Computed values

* gas-phase reaction GeH3Et → GeH3 + Et: PBE0-D3(BJ) reactant Ge-C distance to the leaving group 1.953 Å, summed Wiberg-Mayer bond order to the departing ligand 0.94, reciprocal of the compliance constant of the bond that breaks 254 N/m, sum of Bader atomic charges over the leaving ligand in the reactant -0.33 e, electronic bond dissociation energy without fragment relaxation 351 kJ/mol
* gas-phase reaction GeMe3F → GeMe2F + Me: PBE0-D3(BJ) reactant Ge-C distance to the leaving group 1.936 Å, summed Wiberg-Mayer bond order to the departing ligand 0.90, reciprocal of the compliance constant of the bond that breaks 269 N/m, sum of Bader atomic charges over the leaving ligand in the reactant -0.37 e, electronic bond dissociation energy without fragment relaxation 381 kJ/mol